Calculated properties

Q: What does r2SCAN meta-GGA give for anti-ThCr2Si2-type BiDy<sub>2</sub>O<sub>2</sub>?
A: The mean Bader charge (Dy) is 2.02 e, the mean Bader charge (Bi) is -1.23 e and the mean Bader charge (O) is -1.41 e.

Q: What does r²SCAN+rVV10 give for Rb2Pu3Se6 (C2/m)?
A: The mean Bader charge (Rb) is 0.81 e, the mean Bader charge (Pu) is 1.78 e and the mean Bader charge (Se) is -1.16 e.

Q: What does r2SCAN meta-GGA give for La6Ru2Ir (C2/m)?
A: The mean Bader charge (La) is 0.89 e, the mean Bader charge (Ru) is -1.58 e and the mean Bader charge (Ir) is -2.15 e.

Q: What does r2SCAN meta-GGA give for AlYGe (Cmcm)?
A: The mean Bader charge (Y) is 1.56 e, the mean Bader charge (Al) is 0.55 e and the mean Bader charge (Ge) is -2.11 e.

Task: estimate the r2SCAN meta-GGA result for SrB2O4 (Pbcn).
Answer: mean Bader charge (Sr) 1.68 e, mean Bader charge (B) 2.42 e and mean Bader charge (O) -1.63 e

Q: What does r2SCAN meta-GGA give for Ru<sub>5</sub>V<sub>2</sub>Ge (Pbam)?
A: The mean Bader charge (V) is 1.21 e, the mean Bader charge (Ru) is -0.52 e and the mean Bader charge (Ge) is 0.18 e.

Q: What does r2SCAN meta-GGA give for AlCo<sub>5</sub>Sc<sub>2</sub>B<sub>2</sub> (P4/mbm)?
A: The mean Bader charge (Sc) is 1.54 e, the mean Bader charge (Co) is -0.72 e, the mean Bader charge (Al) is 1.65 e and the mean Bader charge (B) is -0.55 e.

Q: What does r2SCAN meta-GGA give for Ba8PdAgAu2 (P2/m)?
A: The mean Bader charge (Ba) is 0.91 e, the mean Bader charge (Pd) is -1.87 e, the mean Bader charge (Ag) is -1.66 e and the mean Bader charge (Au) is -1.86 e.

Q: What does r2SCAN meta-GGA give for Al<sub>5</sub>CuY<sub>3</sub> (P-62m)?
A: The mean Bader charge (Y) is 1.48 e, the mean Bader charge (Cu) is -1.62 e and the mean Bader charge (Al) is -0.57 e.

Q: What does r2SCAN meta-GGA give for SrRhBN (P4/nmm)?
A: The mean Bader charge (Sr) is 1.49 e, the mean Bader charge (Rh) is -0.37 e, the mean Bader charge (B) is 0.95 e and the mean Bader charge (N) is -2.07 e.

Q: What does r2SCAN meta-GGA give for Ag<sub>4</sub>LaCa<sub>2</sub>Sr (R-3m)?
A: The mean Bader charge (Sr) is 1.29 e, the mean Bader charge (Ca) is 1.33 e, the mean Bader charge (La) is 1.32 e and the mean Bader charge (Ag) is -1.32 e.

Q: What does r2SCAN meta-GGA give for Hg<sub>2</sub>CuF<sub>8</sub> (C2/m)?
A: The mean Bader charge (Cu) is 1.79 e, the mean Bader charge (Hg) is 1.51 e and the mean Bader charge (F) is -0.60 e.

Task: estimate the r2SCAN meta-GGA result for BiLuO<sub>3</sub> (Pnma).
Answer: mean Bader charge (Lu) 2.21 e, mean Bader charge (Bi) 1.86 e and mean Bader charge (O) -1.35 e

Q: What does r2SCAN meta-GGA give for Ag3AuTe2 (I4132)?
A: The mean Bader charge (Ag) is 0.24 e, the mean Bader charge (Au) is -0.28 e and the mean Bader charge (Te) is -0.22 e.

Q: What does r2SCAN meta-GGA give for Ga<sub>7</sub>RhLa<sub>2</sub> (P-4m2)?
A: The mean Bader charge (La) is 1.47 e, the mean Bader charge (Rh) is -0.99 e and the mean Bader charge (Ga) is -0.28 e.

Task: estimate the r2SCAN meta-GGA result for RhCu5 (C2/m).
Answer: mean Bader charge (Rh) -0.40 e and mean Bader charge (Cu) 0.08 e